Simulation summary

Within PET-MAD-S 1.6 (machine-learned potential), AlBa in Cmcm is found to have a formation enthalpy of -0.24 eV per atom.
Within r²SCAN+D3(BJ), 1T-HfSe2 in P-3m1 is found to have a volume per atom of 25.2 A^3/atom.
Al2CuTi in P4/mmm was studied in mBEEF, where its volume per atom equals 14.4 A^3/atom.
2H-CuYO2 in P6_3/mmc was studied in r²SCAN+D3(BJ)-ATM (remark: without LO-TO splitting), where its maximum zone-center phonon frequency (no LO-TO splitting) equals 739 cm⁻¹.
Within r2SCAN, A15 PdV3 is found to have a lowest optical phonon frequency at Γ (imaginary shown as negative) of 90.63 cm⁻¹.
Within r2SCAN, TiZnN2 in I-42d is found to have a directionally averaged hole effective mass (harmonic mean) of 0.966 m0.
Within SCAN+rVV10, Ag3FrS2 in P-3m1 is found to have a formation enthalpy of -0.51 eV per atom.
PdPt2Y in P4/mmm was studied in HSE06, where its volume per atom equals 17.1 A^3/atom.
BiAlZn2O6 in R3 was studied in PBEsol, where its B0 equals 179 GPa.
PbCs2ClBr5 in I4mm was studied in HISS+SOC, where its calculated energy gap equals 1.63 eV.
Within HISS, CN in Pnnm (-3% biaxial strain in the (010) plane) is found to have a calculated direct gap Eg,dir of 7.582 eV, a strain energy of 40.14 meV/atom and an avg. in-plane stress (+ = tension) of -37.33 GPa.
Within LDA, HfNb2Si2C5 in P3m1 is found to have a density of states N(E) averaged over approximately EF ± 0.2 eV of 0.348 states/eV per atom.